Within HSE, MgPb2SnSe4 (space group C2/m) is found to have a theoretical band gap of 0.7 eV.
WCo intermetallic (space group Pmma) was studied in HSE, where its theoretical band gap equals 0.0 eV.